Calculated properties

compound & symmetry & system & functional & remark & result \\
\hline
In$_{2}$TiO$_{5}$ & Pnma & Nd$_{\mathrm{Ti}}$ & the study of a defect (r2SCAN, against HSE06's band edges) & - & ΔE$_{f}$ of the defect at midgap under optimal growth conditions for its formation 4.35 eV \\
Y4HfN5 & I4 & (001) surface & the study of adsorption in BEEF-vdW (on RPBE's structures) & - & BEEF-vdW ensemble spread of the H* binding energy 0.21 eV \\
MgZr$_{8}$(131) surface & Cmcm & - & PBEsol & - & vacuum work function 3.48 eV \\
Rh2HfSn & I4/mmm & (112) surface & r2SCAN & - & vacuum work function 4.15 eV \\
Cs$_{6}$CaTe$_{4}$ & P6$_{3}$mc & - & r2SCAN+rVV10 & - & cell volume per atom 50.9 Å³/atom \\
Y$_{5}$AsTe$_{4}$ & R$\bar{3}$m & - & r2SCAN+rVV10 & - & ρ 6.11 g/cc; energy above the convex hull of competing phases 32 meV/atom; E$_{coh}$ per atom 5.11 eV/atom; electronic DOS g(E$_{F}$) 0.49 per eV per atom \\
Co3Ru4 & R-3m & (0001) surface & r2SCAN & perhaps lowered by a distortion & surface energy per unit area 2.61 J/m^2 \\
Cu2HgSiSe3S & Pmn21 & - & HSE06 & - & calculated smallest direct gap 1.28 eV \\
Ag$_{2}$HgGeTe$_{2}$S$_{2}$ & C2 & - & r2SCAN+rVV10 & - & cell volume per atom 26.4 Å³/atom \\
Ti$_{3}$MoAl$_{2}$(01$\bar{1}$1) surface & P$\bar{3}$m1 & - & r2SCAN & - & surface energy per unit area 2.46 J/m^2 \\
Lu$_{6}$WBi$_{2}$ & P$\bar{6}$2m & - & r2SCAN & - & magnetic moment per atom 0.00 Bohr magnetons per atom \\
ScCr(BO$_{3}$)$_{2}$ & R$\bar{3}$ & - & r2SCAN+U & - & ρ 3.81 g/cc; energy above the convex hull of competing phases 2 meV/atom \\
CrGe2 & P6222 & - & PBEsol & - & elastic shear modulus 109 GPa; modulus of elasticity in tension 268 GPa \\
Li$_{2}$SnN$_{2}$(0001) surface & P$\bar{3}$m1 & - & r2SCAN+rVV10 & - & ionization potential 2.95 eV \\
Lu$_{2}$ReC$_{2}$ & Pnma & - & r2SCAN & - & ρ 12.11 g/cc; energy above the convex hull of competing phases -43 meV/atom; E$_{coh}$ per atom 6.87 eV/atom; electronic DOS g(E$_{F}$) 0.32 per eV per atom \\
Bi$_{24}$ScGa$_{7}$O$_{48}$ & Cm & - & r2SCANh & - & magnetic moment per atom 0.00 Bohr magnetons per atom \\
CuPt-ordered GaAlAs$_{2}$(11$\bar{2}$0) surface & - & slab: large & the study of adsorption in HSE06 (starting from r2SCAN's structures) & - & adsorption energy E$_{ads}$ of NH$_{3}$ calculated with the HSE06 hybrid functional -1.53 eV \\
Sr$_{2}$GaO$_{3}$Br & P4/nmm & - & HSE06 & - & calculated smallest direct gap 4.42 eV \\
VFe$_{4}$Co & P4/mmm & - & r2SCAN & - & largest atomic magnetic moment 2.96 μ_B; saturation magnetic polarisation J$_{s}$ 1.72 T; absolute spin polarisation at the Fermi level 22 % \\
WC-type ZrSe(11$\bar{2}$0) surface & - & - & PBEsol & - & surface energy per unit area 1.69 J/m^2 \\
KLuTe$_{2}$ & R$\bar{3}$m & - & r2SCAN+rVV10 & - & calculated VBM–CBM gap 1.61 eV \\
HfSnO$_{4}$ & Cmmm & V$_{\mathrm{O}}^{0}$, μ_O at the O-rich limit & HSE06 & - & defect formation enthalpy ΔH$_{f}$ 4.76 eV \\
Zr$_{6}$Cu$_{7}$Zn$_{16}$(210) surface & Fm$\bar{3}$m & - & PBEsol & - & surface energy per unit area 1.84 J/m^2 \\
Ra4SrHf5O15 & R-3m & - & r2SCAN & - & elastic shear modulus 107 GPa; modulus of elasticity in tension 265 GPa \\